PBEsol gives the (1 0 0) facet of tetragonal Rb2NaHgF6 (#87) (thickness t = 12.3 Å) a surface energy per unit area of 0.31 J m-2.
LDA gives the (100) surface of AuAl (Pnma) (9.3 Å film) (remark: doubtful: it includes the strain energy of another functional's geometry) a surface energy per unit area of 1.42 J m-2.
r2SCAN+SOC predicts that the (001) surface of cubic Zr2C (Fd-3m) (4.7 Å film) has a surface energy per unit area of 1.77 J m-2.
r²SCAN gives the (1 0 0) facet of monoclinic ZrHgS2 (#15) (thickness t = 9.3 Å) a surface energy per unit area of 0.43 J m-2.
EAM (force field) predicts that the (10-10) surface of W3Mo3Al2 (R32) (8.1 Å film) has a surface energy per unit area of 1.88 J m-2.
PBEsol predicts that the (1 1 0) facet of monoclinic ScNiAl4 (#11) (thickness t = 11.4 Å) has a surface energy per unit area of 1.75 J m-2.
r²SCAN predicts that the (110) surface of Sc4OsCl4 (C2/c) (15.9 Å film) has a surface energy per unit area of 0.21 J m-2.
HSE06 predicts that the (0001) facet of rhombohedral CdPbO3 (#148) (thickness t = 10.0 Å) has a surface energy per unit area of 0.56 J m-2.